Simulation summary

[rev-vdW-DF2] AlFI(a) → AlF(a) + I(a) on the Al-terminated (100) face of NiAl (remark: the saddle is mainly another motion than the bond's breaking): Al-I distance in the transition state (breaking bond) = 2.90 Å, magnitude of the transition state's imaginary frequency (rigid slab) = 14 cm-1, net Bader charge on the adsorbate in the transition state = -0.80 e, zero-point correction to the forward barrier = 0.00 eV
[rev-vdW-DF2] Ir(CH2CHCH2)3* → Ir(CH2CHCH2)2(CH2CCH2)* + H* on Ir(211) precovered with 5.5 H/nm², supercell area of 1.82 nm²: C-H distance in the transition state (breaking bond) = 1.61 Å, magnitude of the transition state's imaginary frequency (rigid slab) = 735 cm-1, net Bader charge on the adsorbate in the transition state = -0.27 e, zero-point correction to the forward barrier = -0.12 eV